Calculated properties

Task: estimate the r2SCAN+rVV10 with HSE06 band edges result for R-3c TeO3(0001) on P63/mmc WSe2(0001).
Answer: valence band offset of the film with respect to the substrate -3.19 eV and conduction band offset of the film with respect to the substrate -1.46 eV

Task: estimate the r2SCAN+rVV10 with HSE06 band edges result for a CsF(100) (Fm-3m)/CdTe(100) (F-43m) stack.
Answer: valence band offset of the film with respect to the substrate -3.70 eV and conduction band offset of the film with respect to the substrate 2.36 eV

Q: What does r2SCAN+rVV10 with HSE06 band edges give for an Al<sub>2</sub>O<sub>3</sub>(0001) (R-3c)/TiS<sub>2</sub>(0001) (P-3m1) stack?
A: The valence band offset of the film with respect to the substrate is -0.843 eV and the conduction band offset of the film with respect to the substrate is 6.74 eV.

Q: What does r2SCAN+rVV10 with HSE06 band edges give for a CaF<sub>2</sub>(110) (Fm-3m)/MgSc<sub>2</sub>S<sub>4</sub>(110) (Fd-3m) stack?
A: The valence band offset of the film with respect to the substrate is -4.12 eV and the conduction band offset of the film with respect to the substrate is 2.77 eV.

Q: What does r2SCAN+rVV10 with HSE06 band edges give for a CaF<sub>2</sub>(111) (Fm-3m)/K<sub>2</sub>PtS<sub>2</sub>(011) (Immm) stack?
A: The valence band offset of the film with respect to the substrate is -5.30 eV and the conduction band offset of the film with respect to the substrate is 1.79 eV.

Task: estimate the r2SCAN+rVV10 with HSE06 band edges result for a NaF(100) (Fm-3m)/CdO(100) (Fm-3m) stack, coincidence cell 2.
Answer: valence band offset of the film with respect to the substrate -3.16 eV and conduction band offset of the film with respect to the substrate 4.80 eV

Q: What does r2SCAN+rVV10 with HSE06 band edges give for a BaTiO<sub>3</sub>(110) (P4mm)/Bi<sub>2</sub>Se<sub>3</sub>(0001) (R-3m) stack?
A: The valence band offset of the film with respect to the substrate is -1.07 eV and the conduction band offset of the film with respect to the substrate is 2.00 eV.

Q: What does r2SCAN+rVV10 with HSE06 band edges give for a BaO(100) (Fm-3m)/InVO<sub>4</sub>(011) (Cmcm) stack?
A: The valence band offset of the film with respect to the substrate is 3.10 eV and the conduction band offset of the film with respect to the substrate is 1.68 eV.

Task: estimate the r2SCAN+rVV10 with HSE06 band edges result for F-43m BeSe(110) on Cmcm CaPtO3(110).
Answer: valence band offset of the film with respect to the substrate -0.150 eV and conduction band offset of the film with respect to the substrate 0.0772 eV

Q: What does r2SCAN+rVV10 with HSE06 band edges give for a MgI<sub>2</sub>(0001) (P-3m1)/ZrO<sub>2</sub>(111) (Fm-3m) stack?
A: The valence band offset of the film with respect to the substrate is 1.18 eV and the conduction band offset of the film with respect to the substrate is 0.321 eV.

Task: estimate the r2SCAN+rVV10 with HSE06 band edges result for a SrCl<sub>2</sub>(111) (Fm-3m)/Li<sub>2</sub>CeP<sub>2</sub>(0001) (P-3m1) stack.
Answer: valence band offset of the film with respect to the substrate -4.13 eV and conduction band offset of the film with respect to the substrate 1.08 eV

Task: estimate the r2SCAN+rVV10 with HSE06 band edges result for Fm-3m NaF(100) on Fm-3m Ar(100).
Answer: valence band offset of the film with respect to the substrate 2.63 eV and conduction band offset of the film with respect to the substrate 1.05 eV

Task: estimate the r2SCAN+rVV10 with HSE06 band edges result for a ZnS(100) (F-43m)/HfO<sub>2</sub>(100) (P4<sub>2</sub>/nmc) stack.
Answer: valence band offset of the film with respect to the substrate 2.05 eV and conduction band offset of the film with respect to the substrate -0.855 eV

Task: estimate the r2SCAN+rVV10 with HSE06 band edges result for a ScN(100) (Fm-3m)/ScTaO<sub>4</sub>(010) (P2/c) stack.
Answer: valence band offset of the film with respect to the substrate 3.65 eV and conduction band offset of the film with respect to the substrate -1.22 eV

Task: estimate the r2SCAN+rVV10 with HSE06 band edges result for a ZnO(10-10) (P6<sub>3</sub>mc)/SnO<sub>2</sub>(110) (P4<sub>2</sub>/mnm) stack.
Answer: valence band offset of the film with respect to the substrate 0.748 eV and conduction band offset of the film with respect to the substrate 0.417 eV
Experiment gives the interface of ZnO with SnO2 a valence band offset of 0 eV (in size).

Q: What does r2SCAN+rVV10 with HSE06 band edges give for F-43m BeTe(110) on I23 Bi12GeO20(110)?
A: The valence band offset of the film with respect to the substrate is 1.83 eV and the conduction band offset of the film with respect to the substrate is 0.842 eV.

Q: What does r2SCAN+rVV10 with HSE06 band edges give for a MgBr<sub>2</sub>(0001) (P-3m1)/CdTe(110) (F-43m) stack?
A: The valence band offset of the film with respect to the substrate is -2.48 eV and the conduction band offset of the film with respect to the substrate is 1.69 eV.

Q: What does r2SCAN+rVV10 with HSE06 band edges give for a CeO<sub>2</sub>(111) (Fm-3m)/Si(111) (Fd-3m) stack?
A: The valence band offset of the film with respect to the substrate is -1.81 eV and the conduction band offset of the film with respect to the substrate is 0.555 eV.

Q: What does r2SCAN+rVV10 with HSE06 band edges give for a LaOCl(001) (P4/nmm)/Ba<sub>3</sub>TiS<sub>5</sub>(001) (I4/mcm) stack?
A: The valence band offset of the film with respect to the substrate is -2.52 eV and the conduction band offset of the film with respect to the substrate is 0.879 eV.

Q: What does r2SCAN+rVV10 with HSE06 band edges give for a GaN(11-20) (P6<sub>3</sub>mc)/ZnGeN<sub>2</sub>(010) (Pna2<sub>1</sub>) stack, coincidence cell 2?
A: The valence band offset of the film with respect to the substrate is 0.162 eV and the conduction band offset of the film with respect to the substrate is 0.0966 eV.
Experimentally, the interface of GaN with ZnGeN2 has a valence band offset of 1.55 eV (ZnGeN2's edge is the higher, film, average of Zn 3d and Ge 3d results, XPS).

Q: What does r2SCAN+rVV10 with HSE06 band edges give for F-43m CdS(110) on P-4m2 InGaAs2(100) [zincblende (110)]?
A: The valence band offset of the film with respect to the substrate is -1.42 eV and the conduction band offset of the film with respect to the substrate is 0.127 eV.

Q: What does r2SCAN+rVV10 with HSE06 band edges give for a BN(0001) (P6<sub>3</sub>/mmc)/SrMg<sub>2</sub>N<sub>2</sub>(0001) (P-3m1) stack, coincidence cell 2?
A: The valence band offset of the film with respect to the substrate is -1.36 eV and the conduction band offset of the film with respect to the substrate is 1.21 eV.

Q: What does r2SCAN+rVV10 with HSE06 band edges give for a ZnTe(110) (F-43m)/RbBr(110) (Fm-3m) stack?
A: The valence band offset of the film with respect to the substrate is 2.20 eV and the conduction band offset of the film with respect to the substrate is -1.12 eV.

Task: estimate the r2SCAN+rVV10 with HSE06 band edges result for a MgO(100) (Fm-3m)/Cu<sub>2</sub>ZnSiS<sub>4</sub>(010) (Pmn2<sub>1</sub>) stack.
Answer: valence band offset of the film with respect to the substrate -0.719 eV and conduction band offset of the film with respect to the substrate 3.27 eV